{"compound": "beta-Ga2O3", "space_group": "C2/m", "system": "Mg on Ga's site next to a vacancy of Ga, on the Ga site with 4 O neighbours at a mean 1.84 Å and the Ga site with 6 O neighbours at a mean 2.00 Å, net spin 1 μB at charge +1 and 2 μB at charge 0, in a metastable form at charge +1 and 0", "method": "r²SCAN + one-dimensional multiphonon theory with HSE06 coupling", "remark": "the same atoms are lower as another defect; may be a broken-symmetry spin state; one charge is never the lowest (negative U); the pair isn't bound at some charges; the carrier changes its orbital on the way; other routes probably dominate; such values missed their lab check badly, and real capture can be far faster", "electron capture cross-section σ_n at 300 K via direct multiphonon emission, defect charge q = +1 before capture [cm²]": 1.5e-22}
{"compound": "alpha-alumina", "space_group": "R3̄c, #167", "system": "complex formed by a H interstitial defect and a F dopant on an O site, total magnetization (μB): 1 for q = -1, 0 for q = -2, metastable minimum for q = -1", "method": "HSE06 + one-dimensional multiphonon theory", "remark": "one charge is never the lowest (negative U); it has rearranged away from the named sites; such values missed their lab check badly, and real capture can be far faster", "electron capture cross-section σ_n at 300 K via direct multiphonon emission, defect charge q = -1 before capture [cm²]": 4.4e-18, "electron capture cross-section σ_n at 150 K via direct multiphonon emission, defect charge q = -1 before capture [cm²]": 1.6e-19, "electron capture cross-section σ_n at 450 K via direct multiphonon emission, defect charge q = -1 before capture [cm²]": 2.5e-17, "electron trapping coefficient at 300 K via direct multiphonon emission, trap charge state -1 prior to capture [cm³/s]": 8.3e-11, "activation energy of the electron capture cross-section near 300 K, charge state -1 [eV]": 0.12}
{"compound": "InGaZnO4", "space_group": "P2/m", "system": "Si on Ga's site next to interstitial F, with its cations ordered, net spin 2 μB at charge +2 and 1 μB at charge +1", "method": "HISS + one-dimensional multiphonon theory with HSE06 coupling", "remark": "the same atoms are lower as another defect; the pair isn't bound at some charges; from an extrapolated curve; other routes probably dominate; such values missed their lab check badly, and real capture can be far faster", "electron capture cross-section σ_n at 300 K via direct multiphonon emission, defect charge q = +2 before capture [cm²]": 1.6e-22}
{"compound": "4H-silicon carbide", "space_group": "P6₃mc, #186", "system": "complex formed by the Si vacancy and a Ti dopant on a Si site, Si(h) and Si(k) sites, total magnetization 2 μ_B (q = -2) and 1 μ_B (q = -3)", "method": "HSE06 + one-dimensional multiphonon theory", "remark": "from an extrapolated curve; such values missed their lab check badly, and real capture can be far faster", "electron capture cross-section σ_n at 300 K via direct multiphonon emission, defect charge q = -2 before capture [cm²]": 9.2e-20, "electron capture cross-section σ_n at 150 K via direct multiphonon emission, defect charge q = -2 before capture [cm²]": 7.6e-21, "electron capture cross-section σ_n at 450 K via direct multiphonon emission, defect charge q = -2 before capture [cm²]": 3e-19, "electron trapping coefficient at 300 K via direct multiphonon emission, trap charge state -2 prior to capture [cm³/s]": 1.8e-12, "activation energy of the electron capture cross-section near 300 K, charge state -2 [eV]": 0.08}
{"compound": "rhombohedral lanthanum aluminate", "system": "N dopant on an O site, total magnetic moment 2 μB for q = +1 and 1 μB for q = 0", "method": "HSE06 + one-dimensional multiphonon theory", "remark": "one charge is never the lowest (negative U); the spin is unsure; the carrier changes its orbital on the way; such values missed their lab check badly, and real capture can be far faster", "direct multiphonon-emission cross section for valence-band hole capture at 300 K, q = 0 [cm²]": 1.3e-16, "direct multiphonon-emission cross section for valence-band hole capture at 150 K, q = 0 [cm²]": 1.2e-16, "direct multiphonon-emission cross section for valence-band hole capture at 450 K, q = 0 [cm²]": 1.4e-16, "nonradiative hole capture coefficient at 300 K, direct multiphonon emission, for a centre initially in charge state 0 [cm³/s]": 9.6e-10, "activation energy of the hole capture cross section near 300 K for charge state 0 [eV]": 0.01}
{"compound": "diamond cubic silicon", "system": "complex formed by an O interstitial defect and a substitutional N impurity, total magnetic moment 0 μB for q = +1 and 1 μB for q = 0", "method": "DD-r²SCAN + one-dimensional multiphonon theory with HSE06 coupling", "remark": "one vibration describes it poorly; such values missed their lab check badly, and real capture can be far faster", "direct multiphonon-emission cross section for valence-band hole capture at 300 K, q = 0 [cm²]": 6.8e-15}
{"compound": "monoclinic ZrO2", "space_group": "P21/c", "system": "Ti on Zr's site, net spin 0 μB at charge 0 and 1 μB at charge -1", "method": "DD-r²SCAN + one-dimensional multiphonon theory with HSE06 coupling", "remark": "depends on where the coupling is taken; such values missed their lab check badly, and real capture can be far faster", "electron capture cross-section σ_n at 300 K via direct multiphonon emission, defect charge q = 0 before capture [cm²]": 1.2e-15}
{"compound": "hexagonal gallium nitride", "system": "complex formed by a F interstitial defect and the Ga vacancy, total magnetic moment 1 μB for q = -1 and 0 μB for q = -2", "method": "HISS + one-dimensional multiphonon theory with HSE06 coupling", "remark": "from an extrapolated curve; other routes probably dominate; such values missed their lab check badly, and real capture can be far faster", "direct multiphonon-emission cross section for valence-band hole capture at 300 K, q = -2 [cm²]": 3.6e-22}
{"compound": "alpha-quartz SiO2", "space_group": "P3221", "system": "F on O's site next to Sn on Si's site, net spin 0 μB at charge +1 and 1 μB at charge 0, in a metastable form at charge +1", "method": "HISS + one-dimensional multiphonon theory with HSE06 coupling", "remark": "it has rearranged away from the named sites; one vibration describes it poorly; other routes probably dominate; such values missed their lab check badly, and real capture can be far faster", "electron capture cross-section σ_n at 300 K via direct multiphonon emission, defect charge q = +1 before capture [cm²]": 2.9e-20}
{"compound": "cubic indium phosphide", "space_group": "F4̄3m, #216", "system": "P-on-In antisite, total magnetic moment 0 μB for q = +2 and 1 μB for q = +1", "method": "DD-r²SCAN + one-dimensional multiphonon theory with HSE06 coupling", "remark": "such values missed their lab check badly, and real capture can be far faster", "direct multiphonon-emission cross section for valence-band hole capture at 300 K, q = +1 [cm²]": 3.5e-17}
{"compound": "antiferrodistortive strontium titanate", "system": "Pt dopant on a Ti site, total magnetic moment 1 μB for q = +1 and 0 μB for q = 0", "method": "HISS + one-dimensional multiphonon theory with HSE06 coupling", "remark": "depends on the cell's size; may include a distortion of the host itself; such values missed their lab check badly, and real capture can be far faster", "direct multiphonon-emission cross section for valence-band hole capture at 300 K, q = 0 [cm²]": 8e-16}
{"compound": "anatase titanium dioxide", "space_group": "I4₁/amd, #141", "system": "Mg dopant on a Ti site, total magnetic moment 1 μB for q = +1 and 0 μB for q = 0", "method": "DD-r²SCAN + one-dimensional multiphonon theory with HSE06 coupling", "remark": "the same atoms are lower as another defect; the host also self-traps holes; from an extrapolated curve; such values missed their lab check badly, and real capture can be far faster", "direct multiphonon-emission cross section for valence-band hole capture at 300 K, q = 0 [cm²]": 8.7e-15}
{"compound": "cassiterite (tin dioxide)", "system": "Tc dopant on a Sn site, total magnetic moment 2 μB for q = +1 and 3 μB for q = 0", "method": "HSE06 + one-dimensional multiphonon theory", "remark": "other routes probably dominate; such values missed their lab check badly, and real capture can be far faster", "electron capture cross-section σ_n at 300 K via direct multiphonon emission, defect charge q = +1 before capture [cm²]": 8.3e-19, "electron capture cross-section σ_n at 150 K via direct multiphonon emission, defect charge q = +1 before capture [cm²]": 1.4e-18, "electron capture cross-section σ_n at 450 K via direct multiphonon emission, defect charge q = +1 before capture [cm²]": 6.7e-19, "electron trapping coefficient at 300 K via direct multiphonon emission, trap charge state +1 prior to capture [cm³/s]": 2e-11, "activation energy of the electron capture cross-section near 300 K, charge state +1 [eV]": -0.01}
{"compound": "bixbyite yttrium oxide", "system": "Zr dopant on an Y site, Y site with O coordination number 6 and average bond distance 2.28 Å, supercell moment 1 μB for charge 0, 0 μB for charge -1, metastable atomic arrangement for charge -1", "method": "r²SCAN + one-dimensional multiphonon theory with HSE06 coupling", "remark": "such values missed their lab check badly, and real capture can be far faster", "electron capture cross-section σ_n at 300 K via direct multiphonon emission, defect charge q = 0 before capture [cm²]": 8.9e-18}
{"compound": "h-BN", "space_group": "P63/mmc", "system": "Mg on B's site, net spin 1 μB at charge 0 and 0 μB at charge -1", "method": "HISS + one-dimensional multiphonon theory with HSE06 coupling", "remark": "it has rearranged away from the named sites; from an extrapolated curve; other routes probably dominate; such values missed their lab check badly, and real capture can be far faster", "direct multiphonon-emission cross section for valence-band hole capture at 300 K, q = -1 [cm²]": 8.8e-18}
{"compound": "HfZrO4", "space_group": "Pc", "system": "S on O's site, on the O site with 2 Hf + 2 Zr neighbours at a mean 2.19 Å, net spin 1 μB at charge +5 and 0 μB at charge +4, in a metastable form at charge +4", "method": "r²SCAN + one-dimensional multiphonon theory with HSE06 coupling", "remark": "it has rearranged away from the named sites; one charge is never the lowest (negative U); an unsure charge correction; one vibration describes it poorly; a lower structure may be missing; from an extrapolated curve; other routes probably dominate; such values missed their lab check badly, and real capture can be far faster", "electron capture cross-section σ_n at 300 K via direct multiphonon emission, defect charge q = +5 before capture [cm²]": 1.3e-23}
{"compound": "monoclinic hafnium oxide", "system": "complex formed by a H interstitial defect and a W dopant on a Hf site, total magnetic moment 1 μB for q = -2 and 0 μB for q = -3", "method": "HSE06 + one-dimensional multiphonon theory", "remark": "such values missed their lab check badly, and real capture can be far faster", "electron capture cross-section σ_n at 300 K via direct multiphonon emission, defect charge q = -2 before capture [cm²]": 4.7e-19, "electron capture cross-section σ_n at 150 K via direct multiphonon emission, defect charge q = -2 before capture [cm²]": 2.9e-20, "electron capture cross-section σ_n at 450 K via direct multiphonon emission, defect charge q = -2 before capture [cm²]": 1.7e-18, "electron trapping coefficient at 300 K via direct multiphonon emission, trap charge state -2 prior to capture [cm³/s]": 4.4e-12, "activation energy of the electron capture cross-section near 300 K, charge state -2 [eV]": 0.09}
{"compound": "hexagonal lanthanum oxide", "space_group": "P3̄m1, #164", "system": "O self-interstitial, total magnetic moment 1 μB for q = +1 and 0 μB for q = 0", "method": "r²SCAN + one-dimensional multiphonon theory with HSE06 coupling", "remark": "one charge is never the lowest (negative U); one charge would lose its carrier to a band; the host also self-traps holes; from an extrapolated curve; other routes probably dominate; such values missed their lab check badly, and real capture can be far faster", "direct multiphonon-emission cross section for valence-band hole capture at 300 K, q = 0 [cm²]": 7.1e-21}
{"compound": "β-Si3N4", "space_group": "P63/m", "system": "interstitial O next to interstitial O, net spin 0 μB at charge 0 and 1 μB at charge -1, in a metastable form at charge -1", "method": "r²SCAN + one-dimensional multiphonon theory with HSE06 coupling", "remark": "a lower electronic state was found; near or past the s-wave limit, so it only shows fast capture; depends on where the coupling is taken; such values missed their lab check badly, and real capture can be far faster", "direct multiphonon-emission cross section for valence-band hole capture at 300 K, q = -1 [cm²]": 2.6e-13}
{"compound": "sphalerite zinc telluride", "system": "Sn dopant on a Zn site, total magnetic moment 0 μB for q = +2 and 1 μB for q = +1", "method": "DD-r²SCAN + one-dimensional multiphonon theory with HSE06 coupling", "remark": "other routes probably dominate; depends on where the coupling is taken; such values missed their lab check badly, and real capture can be far faster", "direct multiphonon-emission cross section for valence-band hole capture at 300 K, q = +1 [cm²]": 9.8e-22}
{"compound": "zinc-blende Si₀.₅Ge₀.₅", "space_group": "F4̄3m, #216", "system": "complex formed by a H interstitial defect and a Ga dopant on a Si site, ordered-alloy cell, spin magnetization 1 μB with defect charge -1 and 0 μB with defect charge -2, defect charge -1 taken in a metastable atomic arrangement", "method": "r²SCAN + one-dimensional multiphonon theory with HSE06 coupling", "remark": "one charge is never the lowest (negative U); the pair isn't bound at some charges; depends on the cell's size; other routes probably dominate; such values missed their lab check badly, and real capture can be far faster", "electron capture cross-section σ_n at 300 K via direct multiphonon emission, defect charge q = -1 before capture [cm²]": 1.5e-20}
{"compound": "zinc-blende gallium arsenide", "system": "complex formed by a H interstitial defect and a N dopant on an As site, total magnetization (μB): 1 for q = 0, 0 for q = -1, metastable minimum for q = -1", "method": "HSE06 + one-dimensional multiphonon theory", "remark": "such values missed their lab check badly, and real capture can be far faster", "electron capture cross-section σ_n at 300 K via direct multiphonon emission, defect charge q = 0 before capture [cm²]": 1.9e-15, "electron capture cross-section σ_n at 150 K via direct multiphonon emission, defect charge q = 0 before capture [cm²]": 2.7e-16, "electron capture cross-section σ_n at 450 K via direct multiphonon emission, defect charge q = 0 before capture [cm²]": 3.3e-15, "electron trapping coefficient at 300 K via direct multiphonon emission, trap charge state 0 prior to capture [cm³/s]": 9.2e-08, "activation energy of the electron capture cross-section near 300 K, charge state 0 [eV]": 0.05}
{"compound": "bixbyite In2O3", "space_group": "Ia-3", "system": "Zn on In's site, on the In site with 6 O neighbours at a mean 2.19 Å, net spin 1 μB at charge 0 and 0 μB at charge -1, in a metastable form at charge 0", "method": "HSE06 + one-dimensional multiphonon theory", "remark": "the same atoms are lower as another defect; the host also self-traps holes; from an extrapolated curve; near or past the s-wave limit, so it only shows fast capture; such values missed their lab check badly, and real capture can be far faster", "direct multiphonon-emission cross section for valence-band hole capture at 300 K, q = -1 [cm²]": 4.7e-12, "direct multiphonon-emission cross section for valence-band hole capture at 150 K, q = -1 [cm²]": 8.2e-12, "direct multiphonon-emission cross section for valence-band hole capture at 450 K, q = -1 [cm²]": 3.6e-12, "nonradiative hole capture coefficient at 300 K, direct multiphonon emission, for a centre initially in charge state -1 [cm³/s]": 2.5e-05, "activation energy of the hole capture cross section near 300 K for charge state -1 [eV]": -0.02}
{"compound": "wurtzite zinc oxide", "system": "Mo dopant on a Zn site, total magnetic moment 1 μB for q = +3 and 2 μB for q = +2", "method": "DD-r²SCAN + one-dimensional multiphonon theory with HSE06 coupling", "remark": "from an extrapolated curve; other routes probably dominate; such values missed their lab check badly, and real capture can be far faster", "electron capture cross-section σ_n at 300 K via direct multiphonon emission, defect charge q = +3 before capture [cm²]": 3.5e-17}